Relaxed structures from a DFT study of Si on C's site next to interstitial O in SiC (P63mc)

They can include metastable forms and reference structures, such as a clean host or a free molecule. Learned potentials proposed many of the starting structures, and made any amorphous part.

A periodic cell (C79OSi81, charge -1, net moment 1 μB), relaxed in HSE06:
161
Lattice="-6.1558 10.6622 0 7.6948 -2.6655 -10.0772 -12.3116 -5.3311 0" pbc="T T T"
Si -6.218 -0.06 -10.054
Si -3.076 0.007 -10.067
Si 1.595 2.654 -10.076
Si 0.055 -0.053 -10.048
Si -3.072 5.515 -10.025
Si -4.885 2.518 -9.935
Si -1.276 2.519 -9.931
C -6.157 -5.33 -8.203
C -3.074 -5.331 -8.204
C -7.702 -2.672 -8.197
C -4.615 -2.656 -8.211
C -1.53 -2.661 -8.202
C 1.547 -2.675 -8.186
C 4.616 -2.674 -8.202
C -9.245 -0.007 -8.185
C -6.19 -0.016 -8.166
C -3.075 0.001 -8.18
C 0.026 -0.018 -8.157
C 3.077 -0.008 -8.196
C -10.782 2.661 -8.196
C -7.713 2.651 -8.196
C 1.551 2.655 -8.177
C -6.15 5.328 -8.203
C -0.001 5.325 -8.188
C -4.675 2.637 -8.085
C -1.483 2.638 -8.081
C -3.074 5.341 -8.146
Si -4.617 -6.221 -7.575
Si 0.002 -3.558 -7.563
Si -6.155 -3.544 -7.586
Si -3.073 -3.543 -7.59
Si -4.626 -0.877 -7.571
Si -1.532 -0.889 -7.553
Si 4.61 -0.898 -7.582
Si -9.248 1.773 -7.554
Si 3.086 1.766 -7.553
Si -7.686 4.43 -7.585
Si -0.005 7.106 -7.557
Si -7.713 -0.902 -7.544
Si 1.55 -0.904 -7.541
Si 0.04 1.75 -7.493
Si -6.203 1.753 -7.498
Si -3.079 1.77 -7.539
Si -4.625 4.438 -7.544
Si -1.526 4.438 -7.537
Si 1.537 4.435 -7.55
Si -3.073 7.116 -7.529
C -7.722 -6.234 -5.711
C -9.231 -3.559 -5.658
C -6.16 -3.531 -5.71
C -3.073 -3.53 -5.713
C -10.775 -0.889 -5.655
C -7.708 -0.89 -5.654
C -4.623 -0.858 -5.692
C -1.538 -0.884 -5.66
C 1.539 -0.898 -5.652
C -12.316 1.781 -5.667
C -9.241 1.782 -5.664
C -7.666 4.428 -5.713
C -4.61 4.445 -5.655
C -10.773 4.454 -5.69
C -6.154 7.107 -5.666
C -6.183 1.772 -5.624
C -3.077 1.782 -5.649
C 0.021 1.766 -5.618
C -1.533 4.446 -5.648
C -3.074 7.115 -5.643
Si -6.201 -5.321 -5.131
Si -4.617 -2.633 -5.105
Si -9.187 5.341 -5.133
Si -10.761 -2.664 -5.02
Si -7.694 -2.664 -5.04
Si -1.539 -2.663 -5.047
Si -12.31 0.009 -5.029
Si -9.239 0.009 -5.03
Si -6.167 0 -5.03
Si -3.081 0.006 -5.042
Si 0.004 -0.009 -5.023
Si 3.075 -0.008 -5.038
Si -13.844 2.676 -5.017
Si -10.777 2.676 -5.036
Si -7.713 2.676 -5.01
Si -4.626 2.665 -5.032
Si -1.533 2.667 -5.03
Si -6.151 5.327 -5.042
Si -3.073 5.334 -5.03
Si -4.616 7.992 -5.027
C -12.442 5.388 -3.317
C -9.106 5.389 -3.318
C -9.262 -5.331 -3.152
C -4.617 -2.615 -3.244
C -3.081 0.007 -3.156
C -10.776 2.654 -3.171
C -6.13 5.332 -3.154
C -7.684 8.014 -3.154
C -10.769 -2.657 -3.138
C -7.706 -2.646 -3.149
C -12.31 0.007 -3.145
C -9.235 0.012 -3.144
C -6.162 0.008 -3.148
C -0.007 0.001 -3.141
C -13.829 2.694 -3.135
C -7.722 2.699 -3.131
C -4.618 2.67 -3.147
C -1.537 2.67 -3.146
C -3.065 5.336 -3.147
C -4.618 7.996 -3.143
Si -10.774 6.187 -2.87
Si -10.786 -4.44 -2.519
Si -7.726 -4.429 -2.548
Si -12.311 -1.766 -2.52
Si -9.233 -1.758 -2.517
Si -6.15 -1.774 -2.54
Si -3.084 -1.777 -2.544
Si -13.842 0.915 -2.52
Si -10.772 0.91 -2.527
Si -7.699 0.92 -2.521
Si -4.621 0.891 -2.525
Si -1.545 0.892 -2.522
Si -15.38 3.551 -2.52
Si -6.17 3.554 -2.52
Si -3.078 3.558 -2.521
Si -12.24 3.664 -2.473
Si -9.31 3.666 -2.471
Si -7.665 6.232 -2.548
Si -4.603 6.218 -2.521
Si -6.154 8.889 -2.515
O -10.774 4.698 -1.827
C -10.812 -4.443 -0.628
C -12.308 -1.771 -0.629
C -9.234 -1.775 -0.626
C -6.173 -1.751 -0.639
C -13.865 0.853 -0.626
C -10.767 0.894 -0.629
C -7.677 0.868 -0.623
C -4.616 0.882 -0.628
C -1.54 0.903 -0.63
C -15.418 3.542 -0.623
C -12.415 3.458 -0.563
C -9.134 3.463 -0.561
C -6.134 3.544 -0.619
C -3.076 3.541 -0.628
Si -10.774 6.068 -0.633
C -13.947 6.21 -0.632
C -7.603 6.21 -0.629
C -4.588 6.213 -0.625
C -9.206 8.923 -0.641
C -6.164 8.882 -0.622
Si -13.843 -2.659 -0.01
Si -10.775 -2.664 -0.012
Si -7.698 -2.675 -0.012
Si -12.306 0.008 -0.016
Si -9.229 0.005 -0.011
Si -6.159 0.002 -0.005
Si -3.066 0.019 -0.011
Si -0.02 -0.003 -0.004
Si -4.608 2.656 -0.006
Si -15.452 5.319 -0.008
Si -3.074 5.311 -0.007
Si -7.693 7.984 -0.003
Si -4.63 7.988 0.001

A periodic cell (C79OSi81, charge +1, net moment 1 μB), relaxed in HSE06:
161
Lattice="-6.1558 10.6622 0 7.6948 -2.6655 -10.0772 -12.3116 -5.3311 0" pbc="T T T"
Si 0.002 -5.332 -10.067
Si -1.54 -2.661 -10.075
Si 1.522 -2.664 -10.076
Si -6.151 0 -10.075
Si -3.077 -0.003 -10.072
Si 0.002 0.007 -10.075
Si 3.075 0.007 -10.074
Si -7.664 2.656 -10.075
Si 1.542 2.68 -10.069
Si -11.205 2.751 -8.457
C -6.197 -5.279 -8.191
C -3.038 -5.268 -8.189
C -4.624 -2.664 -8.187
C 1.489 -2.658 -8.19
C 4.485 -2.662 -8.2
C -7.716 -2.638 -8.191
C -1.537 -2.64 -8.189
C -6.147 -0.002 -8.183
C -3.079 -0.009 -8.185
C 0.004 0.014 -8.189
C 3.07 0.01 -8.185
C -9.252 0.06 -8.178
C -1.538 2.632 -8.192
C -7.539 2.654 -8.187
C -4.558 2.667 -8.19
C 1.545 2.69 -8.18
C -0.056 5.25 -8.191
C -6.15 5.334 -8.18
C -3.09 5.327 -8.189
Si -0.022 -3.551 -7.556
Si -3.059 -3.505 -7.561
Si -4.614 -0.895 -7.558
Si -1.531 -0.875 -7.559
Si 1.528 -0.883 -7.56
Si -6.05 1.772 -7.552
Si -3.056 1.759 -7.557
Si 0.01 1.784 -7.558
Si 3.07 1.787 -7.554
Si -4.615 4.438 -7.553
Si -1.578 4.384 -7.56
Si -3.164 7.106 -7.564
Si -6.182 -3.504 -7.548
Si -7.691 -0.884 -7.548
Si 4.59 -0.887 -7.542
O -9.909 2.964 -7.499
Si -7.67 4.44 -7.542
Si 1.527 4.462 -7.531
Si -4.583 -5.928 -7.426
Si -8.879 1.69 -7.364
Si -0.339 6.922 -7.42
C -7.69 -6.227 -5.655
C -9.232 -3.554 -5.662
C -6.162 -3.551 -5.657
C -3.08 -3.552 -5.668
C -7.688 -0.899 -5.654
C -4.619 -0.897 -5.669
C -1.536 -0.886 -5.666
C 1.539 -0.889 -5.666
C -6.123 1.772 -5.653
C -3.068 1.772 -5.665
C 0.006 1.781 -5.664
C -4.616 4.44 -5.659
C -1.543 4.441 -5.667
C -6.161 7.104 -5.664
C -3.082 7.105 -5.67
C -10.768 -0.878 -5.643
C -12.336 1.754 -5.598
C -7.696 4.429 -5.646
C -10.786 4.488 -5.595
C -9.141 1.709 -5.53
Si -1.544 -2.666 -5.053
Si -3.084 -0.007 -5.056
Si -1.536 2.667 -5.051
Si -4.618 7.993 -5.053
Si -6.174 -5.315 -5
Si -10.77 -2.661 -5.044
Si -7.696 -2.67 -5.029
Si -4.618 -2.666 -5.036
Si -12.318 -0.024 -4.999
Si -9.212 -0.043 -4.969
Si -6.147 -0.005 -5.033
Si 0.002 0.003 -5.049
Si 3.081 -0.003 -5.049
Si -13.87 2.668 -5.006
Si -10.744 2.655 -5.05
Si -7.642 2.662 -4.975
Si -4.597 2.665 -5.031
Si -9.218 5.344 -5.006
Si -6.153 5.329 -5.033
Si -3.081 5.33 -5.037
C -9.217 -5.336 -3.168
C -10.768 -2.654 -3.162
C -3.101 -0.009 -3.178
C -10.768 2.659 -3.155
C -1.54 2.682 -3.172
C -7.711 7.986 -3.174
C -4.605 7.992 -3.174
C -7.696 -2.669 -3.142
C -4.621 -2.669 -3.15
C -12.314 -0.009 -3.125
C -9.231 -0.019 -3.104
C -6.16 -0.003 -3.147
C -0.002 0.003 -3.146
C -13.855 2.666 -3.131
C -7.673 2.672 -3.109
C -4.611 2.67 -3.144
C -12.315 5.333 -3.127
C -9.228 5.331 -3.132
C -6.151 5.334 -3.144
C -3.077 5.336 -3.147
Si -10.732 -4.424 -2.574
Si -1.587 0.909 -2.593
Si -6.16 8.843 -2.589
Si -7.69 -4.441 -2.508
Si -12.311 -1.785 -2.517
Si -9.229 -1.786 -2.496
Si -6.158 -1.779 -2.514
Si -3.084 -1.779 -2.532
Si -13.853 0.887 -2.509
Si -10.772 0.884 -2.507
Si -7.691 0.887 -2.501
Si -4.627 0.891 -2.525
Si -15.391 3.557 -2.521
Si -12.307 3.551 -2.513
Si -9.23 3.55 -2.51
Si -6.142 3.564 -2.497
Si -3.078 3.561 -2.52
Si -10.77 6.22 -2.511
Si -7.691 6.217 -2.514
Si -4.614 6.225 -2.518
C -10.711 -4.42 -0.688
C -1.611 0.92 -0.723
C -6.163 8.83 -0.716
C -12.313 -1.783 -0.623
C -9.231 -1.779 -0.609
C -6.16 -1.775 -0.62
C -13.852 0.889 -0.617
C -10.777 0.887 -0.617
C -7.699 0.894 -0.616
C -4.639 0.896 -0.63
C -9.236 3.55 -0.621
C -15.387 3.557 -0.626
C -12.308 3.552 -0.619
C -6.151 3.568 -0.608
C -3.084 3.567 -0.624
C -13.838 6.221 -0.618
C -10.766 6.221 -0.622
C -7.696 6.218 -0.623
C -4.617 6.237 -0.617
C -9.242 8.885 -0.633
Si 0.01 0.004 -0.449
Si -10.772 -2.658 -0.002
Si -12.315 0 0.001
Si -3.118 -0.004 -0.027
Si -16.927 2.687 -0.011
Si -1.548 2.68 -0.021
Si -12.296 5.33 0.001
Si -9.233 5.324 -0.002
Si -3.084 5.343 -0.002
Si -10.781 7.994 -0.001
Si -7.711 7.99 -0.014

A periodic cell (C79OSi81, charge +2), relaxed in HSE06:
161
Lattice="-6.1558 10.6622 0 7.6948 -2.6655 -10.0772 -12.3116 -5.3311 0" pbc="T T T"
Si 6.133 -0.016 -10.072
Si -0.06 0.082 -10.07
Si -1.514 2.648 -10.076
Si 1.56 2.663 -10.072
Si 0.098 5.3 -10.076
Si 1.542 7.984 -10.074
Si -0.213 -5.301 -9.964
Si 4.664 -2.723 -10.042
Si 3.036 0.01 -10.043
Si -2.757 5.128 -9.881
Si 1.238 -2.365 -9.817
C -6.167 -5.342 -8.191
C -3.093 -5.34 -8.197
C -7.697 -2.675 -8.2
C -4.622 -2.668 -8.201
C -1.542 -2.655 -8.199
C 4.614 -2.68 -8.178
C -9.226 0.001 -8.197
C -6.155 0.006 -8.202
C -3.079 0.011 -8.199
C -0.005 0.014 -8.178
C 3.068 -0.025 -8.179
C -10.776 2.662 -8.188
C -7.7 2.676 -8.199
C -4.61 2.679 -8.198
C -1.532 2.671 -8.182
C 1.545 2.66 -8.186
C 0.015 5.321 -8.183
C 1.51 -2.616 -8.058
C -6.18 5.334 -8.132
C -3.037 5.305 -8.074
Si -4.625 -6.224 -7.555
Si -6.16 -3.561 -7.574
Si -3.078 -3.563 -7.588
Si -7.694 -0.89 -7.58
Si -4.616 -0.884 -7.584
Si -1.55 -0.877 -7.554
Si -9.232 1.774 -7.562
Si -6.156 1.792 -7.588
Si -3.076 1.782 -7.558
Si 3.081 1.78 -7.559
Si 1.558 4.44 -7.552
Si -0.038 -3.55 -7.496
Si 4.621 -0.897 -7.544
Si 1.525 -0.839 -7.469
Si 0.002 1.787 -7.541
Si -7.723 4.432 -7.53
Si -4.621 4.432 -7.533
Si -1.495 4.422 -7.485
Si -3.072 7.11 -7.524
Si 0.013 7.095 -7.544
C -7.695 -6.221 -5.655
C -9.234 -3.558 -5.668
C -6.153 -3.557 -5.685
C -3.039 -3.572 -5.718
C -10.766 -0.889 -5.66
C -7.701 -0.886 -5.694
C -4.614 -0.887 -5.697
C -1.535 -0.889 -5.661
C -12.309 1.773 -5.656
C -9.233 1.779 -5.667
C -6.155 1.808 -5.71
C -3.076 1.779 -5.663
C 0.001 1.778 -5.652
C -10.774 4.444 -5.662
C -7.698 4.441 -5.653
C 1.541 -0.869 -5.608
C -4.614 4.443 -5.648
C -1.518 4.432 -5.618
C -6.148 7.106 -5.633
C -3.073 7.109 -5.644
Si -7.697 -2.662 -5.081
Si -4.57 -2.693 -5.146
Si -6.167 0.036 -5.141
Si -3.08 -0.003 -5.059
Si -7.696 2.669 -5.052
Si -9.222 -5.321 -5.014
Si -6.153 -5.327 -5.041
Si -10.772 -2.663 -5.037
Si -1.529 -2.671 -5.049
Si -12.299 -0.001 -5.021
Si -9.232 0.003 -5.047
Si -0.007 0.009 -5.016
Si -13.843 2.665 -5.028
Si -10.771 2.668 -5.04
Si -4.618 2.662 -5.049
Si -1.536 2.657 -5.022
Si -9.23 5.331 -5.049
Si -6.155 5.324 -5.027
Si -3.07 5.326 -5.025
Si -4.608 8 -5.018
C -4.524 -2.72 -3.3
C -6.187 0.064 -3.284
C -10.77 -2.662 -3.151
C -7.685 -2.644 -3.168
C -3.085 -0.015 -3.155
C -10.773 2.674 -3.151
C -7.695 2.677 -3.162
C -9.218 5.333 -3.161
C -7.654 7.98 -3.166
C -9.217 -5.311 -3.131
C -12.311 0 -3.141
C -9.241 0.009 -3.148
C -0.004 0 -3.135
C -13.844 2.668 -3.145
C -4.621 2.652 -3.143
C -1.544 2.652 -3.139
C -12.306 5.345 -3.145
C -6.143 5.323 -3.144
C -3.075 5.32 -3.14
C -4.596 7.998 -3.139
Si -6.067 -1.757 -2.91
Si -3.022 -1.809 -2.581
Si -7.714 0.913 -2.552
Si -4.649 0.864 -2.595
Si -10.774 -4.436 -2.518
Si -7.677 -4.411 -2.518
Si -12.319 -1.778 -2.519
Si -9.242 -1.762 -2.521
Si -13.852 0.888 -2.518
Si -10.786 0.9 -2.521
Si -1.546 0.88 -2.516
Si -6.158 3.549 -2.528
Si -3.083 3.54 -2.524
Si -15.373 3.565 -2.516
Si -12.311 3.564 -2.52
Si -9.236 3.563 -2.532
Si -10.749 6.218 -2.55
Si -7.677 6.208 -2.526
Si -4.607 6.218 -2.516
Si -6.13 8.882 -2.518
Si -5.286 -1.362 -0.904
C -10.787 -4.435 -0.628
C -12.364 -1.777 -0.627
C -9.343 -1.752 -0.623
C -4.762 0.586 -0.647
C -13.876 0.883 -0.628
C -10.826 0.916 -0.629
C -1.561 0.876 -0.621
C -7.825 1.018 -0.641
C -6.166 3.532 -0.626
C -3.121 3.496 -0.625
C -15.367 3.582 -0.626
C -12.326 3.583 -0.628
C -9.262 3.582 -0.636
C -10.735 6.179 -0.639
C -7.67 6.198 -0.628
C -4.61 6.219 -0.624
C -13.825 6.32 -0.615
C -9.095 8.848 -0.648
C -6.105 8.88 -0.626
O -6.844 -1.314 -0.212
Si -10.846 -2.667 -0.003
Si -12.345 0.002 -0.007
Si -9.32 0.036 -0.005
Si -16.894 2.672 -0.002
Si -13.851 2.672 -0.008
Si -10.796 2.691 -0.006
Si -3.093 5.317 -0.003
Si -15.394 5.359 -0.002
Si -12.306 5.36 0.001

A periodic cell (C79OSi81, charge +3, net moment 1 μB), relaxed in HSE06:
161
Lattice="-6.1558 10.6622 0 7.6948 -2.6655 -10.0772 -12.3116 -5.3311 0" pbc="T T T"
Si -3.094 -5.253 -10.057
Si 0.006 -5.328 -10.065
Si -1.544 -2.653 -10.075
Si -3.079 -0.006 -10.076
Si -7.632 2.612 -10.055
Si -4.606 2.658 -10.076
O -11.327 2.347 -8.765
Si -9.868 3.189 -8.52
C -6.176 -5.304 -8.195
C -2.998 -5.228 -8.162
C -7.699 -2.668 -8.196
C -4.614 -2.662 -8.189
C 1.529 -2.654 -8.191
C 4.558 -2.655 -8.214
C -1.515 -2.627 -8.189
C -9.217 -0.028 -8.194
C -6.146 0.003 -8.186
C -3.072 -0.002 -8.188
C 0.013 0.014 -8.189
C 3.083 0.004 -8.187
C -1.528 2.648 -8.193
C -7.559 2.681 -8.159
C -4.568 2.671 -8.19
C 1.549 2.67 -8.186
C -3.071 5.332 -8.196
C -0.018 5.275 -8.213
C -6.121 5.351 -8.183
Si -6.172 -3.514 -7.553
Si 0.01 -3.532 -7.553
Si -7.665 -0.922 -7.552
Si -4.605 -0.885 -7.556
Si -1.52 -0.861 -7.558
Si 1.541 -0.881 -7.559
Si -3.051 1.769 -7.558
Si 0.013 1.78 -7.559
Si 3.077 1.776 -7.554
Si -4.589 4.445 -7.552
Si -1.555 4.41 -7.567
Si -0.17 7.01 -7.633
Si -3.113 7.106 -7.565
Si -3.038 -3.457 -7.533
Si 4.602 -0.886 -7.545
Si -6.044 1.766 -7.526
Si 1.538 4.43 -7.545
Si -7.601 4.494 -7.496
Si -4.617 -5.824 -7.375
Si -8.888 1.584 -7.374
C -12.276 1.796 -5.757
C -9.232 -3.554 -5.653
C -6.156 -3.55 -5.66
C -3.075 -3.539 -5.659
C -7.69 -0.891 -5.66
C -4.62 -0.891 -5.671
C -1.535 -0.882 -5.661
C 1.54 -0.886 -5.657
C -3.068 1.78 -5.668
C 0.006 1.779 -5.657
C -4.606 4.445 -5.662
C -1.531 4.452 -5.679
C -6.15 7.111 -5.664
C -3.065 7.108 -5.678
C -7.693 -6.21 -5.65
C -10.762 -0.891 -5.649
C -9.183 1.762 -5.585
C -6.13 1.776 -5.648
C -7.683 4.448 -5.633
C -10.764 4.49 -5.588
Si -3.086 0 -5.059
Si -0.001 0.001 -5.054
Si -10.757 2.672 -5.06
Si -1.536 2.679 -5.059
Si 0.009 5.334 -5.061
Si -4.602 7.991 -5.058
Si -1.531 8.001 -5.061
Si -6.18 -5.306 -4.991
Si -7.695 -2.666 -5.029
Si -4.618 -2.657 -5.032
Si -1.534 -2.661 -5.05
Si -9.222 -0.033 -4.991
Si -6.148 -0.004 -5.031
Si 3.069 0.005 -5.037
Si -7.646 2.675 -4.989
Si -4.595 2.672 -5.03
Si 1.54 2.656 -5.037
Si -6.132 5.341 -5.024
Si -3.069 5.334 -5.044
Si -9.204 5.362 -4.995
C -12.311 0.008 -3.168
C -6.167 -0.005 -3.15
C -3.11 -0.009 -3.183
C -13.841 2.661 -3.168
C -10.775 2.662 -3.172
C -1.545 2.687 -3.179
C -3.074 5.332 -3.155
C -7.715 7.976 -3.177
C -4.599 7.98 -3.178
C -9.25 -5.332 -3.109
C -10.781 -2.68 -3.109
C -7.7 -2.669 -3.141
C -4.625 -2.669 -3.149
C -9.238 -0.015 -3.124
C -0.029 -0.016 -3.116
C -7.685 2.666 -3.125
C -4.616 2.668 -3.148
C -12.325 5.335 -3.124
C -9.235 5.329 -3.132
C -6.151 5.329 -3.144
Si -10.801 -4.459 -2.593
Si -1.616 0.922 -2.604
Si -6.161 8.804 -2.6
Si -7.697 -4.434 -2.501
Si -12.328 -1.766 -2.53
Si -9.227 -1.784 -2.501
Si -6.159 -1.777 -2.515
Si -3.087 -1.781 -2.537
Si -13.851 0.887 -2.528
Si -10.777 0.889 -2.521
Si -7.695 0.884 -2.508
Si -4.638 0.89 -2.531
Si -15.386 3.534 -2.529
Si -12.31 3.549 -2.52
Si -9.235 3.548 -2.517
Si -6.148 3.556 -2.505
Si -3.085 3.561 -2.526
Si -10.775 6.222 -2.51
Si -7.695 6.204 -2.519
Si -4.611 6.209 -2.524
C -1.66 0.927 -0.736
C -6.181 8.762 -0.733
C -12.326 -1.773 -0.628
C -9.238 -1.792 -0.611
C -6.164 -1.779 -0.622
C -13.855 0.886 -0.629
C -10.781 0.884 -0.627
C -7.707 0.885 -0.622
C -4.658 0.893 -0.639
C -15.39 3.54 -0.627
C -12.313 3.55 -0.626
C -9.243 3.54 -0.627
C -6.156 3.553 -0.617
C -3.085 3.555 -0.627
C -13.864 6.224 -0.611
C -10.777 6.217 -0.623
C -7.707 6.182 -0.633
C -4.618 6.214 -0.626
C -9.241 8.88 -0.637
Si -0.266 -0.153 -0.413
C -10.904 -4.52 -0.307
Si -12.318 0.013 -0.002
Si -6.178 0 -0.001
Si -3.154 -0.001 -0.034
Si -13.838 2.654 -0.001
Si -7.697 2.665 -0.001
Si -4.626 2.665 -0.002
Si -1.555 2.676 -0.022
Si -9.243 5.309 -0.004
Si -6.157 5.323 0.001
Si -3.081 5.329 -0.009
Si -7.732 7.932 -0.031
Si -10.782 7.991 -0.005
Si -4.613 7.978 -0.02

A periodic cell (C79OSi81, charge +4), relaxed in HSE06:
161
Lattice="-6.1558 10.6622 0 7.6948 -2.6655 -10.0772 -12.3116 -5.3311 0" pbc="T T T"
Si -0.003 -5.371 -10.056
Si -1.543 -2.672 -10.071
Si 1.521 -2.547 -10.056
Si 4.641 -2.538 -10.058
Si 3.08 0.052 -10.069
Si -10.764 2.669 -10.071
Si 0.006 5.299 -10.055
Si 3.068 5.328 -10.076
Si -3.076 6.086 -9.187
C -6.118 -5.271 -8.191
C -3.049 -5.329 -8.188
C -7.695 -2.654 -8.184
C -4.603 -2.657 -8.186
C -1.53 -2.672 -8.184
C 1.468 -2.518 -8.177
C 4.694 -2.504 -8.182
C -9.257 0.008 -8.189
C -6.169 -0.027 -8.186
C -3.081 -0.022 -8.189
C -0.023 0.031 -8.194
C 3.075 0.047 -8.184
C -4.634 2.588 -8.205
C -1.535 2.612 -8.206
C -10.773 2.671 -8.191
C -7.688 2.66 -8.193
C 1.526 2.686 -8.189
O -3.089 4.745 -8.168
C -6.078 5.334 -8.183
C -0.08 5.347 -8.182
Si -4.604 -6.21 -7.567
Si -3.073 -3.552 -7.563
Si -6.141 -3.517 -7.562
Si -7.712 -0.89 -7.558
Si -4.619 -0.898 -7.559
Si -1.538 -0.891 -7.557
Si 4.655 -0.768 -7.552
Si -6.18 1.728 -7.563
Si -3.079 1.73 -7.556
Si -9.237 1.783 -7.558
Si 0.008 1.77 -7.555
Si 3.076 1.813 -7.553
Si -7.679 4.43 -7.56
Si 0.006 -3.528 -7.539
Si 1.506 -0.783 -7.539
Si -4.706 4.276 -7.504
Si -1.458 4.294 -7.501
Si 1.528 4.452 -7.545
Si -0.001 7.148 -7.541
Si -3.071 7.522 -7.505
C -7.707 -6.205 -5.674
C -9.236 -3.541 -5.656
C -10.781 -0.882 -5.662
C -7.699 -0.887 -5.659
C -1.535 -0.89 -5.658
C 1.537 -0.869 -5.655
C -12.319 1.782 -5.663
C -9.232 1.777 -5.667
C -6.15 1.767 -5.666
C -3.077 1.768 -5.661
C -0.002 1.782 -5.661
C -10.77 4.438 -5.676
C -7.673 4.431 -5.681
C -4.611 4.424 -5.671
C -1.546 4.432 -5.67
C -6.15 7.108 -5.655
C -3.082 7.122 -5.69
C -6.154 -3.552 -5.645
C -3.072 -3.562 -5.647
C -4.615 -0.903 -5.635
Si -6.165 -5.348 -5.077
Si -7.702 -2.658 -5.052
Si -4.613 -2.685 -5.084
Si -1.532 -2.663 -5.052
Si -6.163 -0.001 -5.057
Si -3.07 -0.002 -5.053
Si -9.214 5.302 -5.084
Si -3.08 5.335 -5.062
Si -9.236 -5.315 -5.033
Si -10.776 -2.657 -5.033
Si -12.31 0.007 -5.035
Si -9.24 0.003 -5.042
Si 0 0.01 -5.03
Si -4.614 2.643 -5.029
Si -13.843 2.68 -5.039
Si -10.77 2.661 -5.047
Si -7.692 2.655 -5.05
Si -1.539 2.652 -5.026
Si -6.155 5.329 -5.04
Si -4.628 8.018 -5.031
C -12.318 -0.002 -3.156
C -9.235 -0.007 -3.151
C -13.869 2.651 -3.16
C -10.774 2.651 -3.158
C -7.682 2.653 -3.162
C -12.352 5.276 -3.199
C -9.187 5.276 -3.205
C -6.152 5.329 -3.157
C -3.084 5.334 -3.177
C -9.234 -5.33 -3.147
C -10.771 -2.665 -3.146
C -7.699 -2.673 -3.136
C -6.152 0.018 -3.141
C -3.074 0.025 -3.138
C 0.001 0.003 -3.144
C -4.615 2.668 -3.148
C -1.538 2.674 -3.149
C -7.686 7.991 -3.138
C -4.619 8 -3.15
C -4.613 -2.703 -3.037
Si -6.237 -1.717 -2.61
Si -2.991 -1.712 -2.606
Si -10.77 5.955 -2.644
Si -7.702 -4.465 -2.522
Si -10.769 -4.439 -2.514
Si -12.306 -1.772 -2.519
Si -9.25 -1.774 -2.512
Si -13.858 0.878 -2.526
Si -10.778 0.876 -2.522
Si -7.717 0.897 -2.527
Si -4.616 0.916 -2.511
Si -1.511 0.915 -2.519
Si -12.33 3.501 -2.529
Si -9.222 3.504 -2.533
Si -15.392 3.552 -2.517
Si -6.157 3.555 -2.52
Si -3.075 3.565 -2.523
Si -7.685 6.199 -2.526
Si -4.614 6.221 -2.523
Si -6.139 8.895 -2.51
Si -10.771 7.813 -1.162
C -10.775 6.079 -0.747
C -10.767 -4.445 -0.622
C -12.291 -1.774 -0.627
C -9.197 -1.785 -0.617
C -13.853 0.878 -0.632
C -10.768 0.874 -0.628
C -7.707 0.891 -0.638
C -4.617 0.92 -0.614
C -1.521 0.907 -0.633
C -15.399 3.548 -0.624
C -12.323 3.52 -0.636
C -9.235 3.53 -0.639
C -6.163 3.563 -0.627
C -3.072 3.567 -0.629
C -13.838 6.207 -0.629
C -7.71 6.216 -0.633
C -4.621 6.222 -0.629
C -6.188 8.886 -0.617
C -6.058 -1.809 -0.499
C -9.327 8.858 -0.503
Si -10.76 -2.67 0
Si -13.835 -2.63 0
Si -15.39 0.009 0.001
Si -12.31 0 -0.004
Si -13.865 2.643 -0.002
Si -10.778 2.642 -0.006
Si -7.697 2.676 0.001
Si -15.396 5.317 -0.002
Si -12.336 5.275 -0.02
Si -9.214 5.287 -0.019
Si -6.152 5.336 0
